DFT results

Crystal & Symmetry & System & Functional & Result \\
\hline
hexagonal ordered InTe0.5Se0.5 & P63mc, no. 186 & - & HSE06+D3 & lattice constant a 4.176 Å; lattice constant c 17.67 Å; density 5.428 g/cm³; mean distance to the nearest neighbour 2.739 Å; mean spacing of the layers 8.836 Å \\
wadsleyite (magnesium orthosilicate) & - & point defect Bi_Si, 1 out of 4 & DFT-HSE06 & lattice constant a 5.783 Å; lattice constant b 11.88 Å; lattice constant c 8.419 Å; mean distance from the doped site to its 4 nearest neighbours 2.073 Å; change in volume per atom 7.464 % \\